r2SCAN+rVV10 predicts that BiCaO2Br (Cmcm) has an E_form of -2.16 eV per atom.
r2SCAN+rVV10 predicts that LiBe2BO3Cl2 (C2) has an E_form of -2.51 eV per atom.